First-principles data

formula & space group & case & functional & remark & result \\
\hline
wurtzite zinc(II) oxide & P6₃mc, No. 186 & nearest-neighbor V_O–V_Zn pair, most stable geometry for each charge state & HSE06 & a charge isn't stable at this strain; not checked against measurements & change in formation energy at -2% biaxial strain in the (001) plane (charge +2, Fermi level at the valence band top) 346 meV \\
monoclinic ZrO2 & P21/c & N on O's site next to interstitial H, in its lowest form at each charge & HSE06 & the pair may not be bound; it may have changed its form; not checked against measurements & change in formation energy at -2% biaxial strain in the (001) plane (charge -2, Fermi level at the valence band top) 438 meV \\
4H-silicon carbide & - & nearest-neighbor As_Si–F_C pair, most stable geometry for each charge state & HSE06 & it may have changed its form; not checked against measurements & change in formation energy at -2% biaxial strain in the (001) plane (charge +2, Fermi level at the valence band top) 524 meV \\
wurtzite gallium(III) nitride & - & nearest-neighbor Al_Ga–F_N pair, most stable geometry for each charge state & HSE06 & it may have changed its form; not checked against measurements & change in formation energy at -2% biaxial strain in the (001) plane (charge 0) -194 meV \\
alpha-aluminum oxide & R-3c, No. 167 & nearest-neighbor C_Al–C_Al pair, most stable geometry for each charge state & HSE06 & the supercell may bias an open shell's anisotropy; a charge isn't stable at this strain; not checked against measurements & change in formation energy at -2% biaxial strain in the (001) plane (charge +4, Fermi level at the valence band top) 121 meV \\
β-gallium(III) oxide & C2/m, No. 12 & Oᵢ center, most stable geometry for each charge state & HSE06 & it may have changed its form; not checked against measurements & change in formation energy at -2% biaxial strain in the (001) plane (charge -2, Fermi level at the valence band top) 142 meV; change in formation energy at +2% biaxial strain in the (001) plane (charge -2, Fermi level at the valence band top) -577 meV \\
Si2N2O & Cmc21 & vacancy of N, in its lowest form at each charge & HSE06 & the same atoms are lower as another defect; the supercell may bias an open shell's anisotropy; it may have changed its form; not checked against measurements & change in formation energy at -2% biaxial strain in the (001) plane (charge 0) -407 meV \\
zinc-blende SiGe & F-43m & interstitial Co, an ordered alloy, in its lowest form at each charge & HSE06 & the spin is unsure; a charge isn't stable at this strain; not checked against measurements & change in formation energy at -2% biaxial strain in the (001) plane (charge 0) 33 meV; change in formation energy at +2% biaxial strain in the (001) plane (charge 0) -123 meV \\
rhombohedral LAO & - & V_O center, most stable geometry for each charge state & HSE06 & rough, as the host's stress is far from linear; it may have changed its form; not checked against measurements & change in formation energy at -2% biaxial strain in the (001) plane (charge 0) -58 meV \\
alpha-quartz silicon dioxide & P3₂21, No. 154 & Ag_Si center, most stable geometry for each charge state & HSE06 & the supercell may bias an open shell's anisotropy; a doubtful electronic state; it may have changed its form; not checked against measurements & change in formation energy at -2% biaxial strain in the (001) plane (charge 0) 113 meV \\
wurtzite aluminum nitride & - & Au_Al center, most stable geometry for each charge state & HSE06 & it may have changed its form; not checked against measurements & change in formation energy at -2% biaxial strain in the (001) plane (charge 0) 234 meV \\
CuAu-I ordered InGaAs₂ & P-4m2, No. 115 & V_In center, ordered alloy, ground-state structure in each charge state & HSE06 & it may have changed its form; not checked against measurements & change in formation energy at -2% biaxial strain in the (001) plane (charge 0) -668 meV \\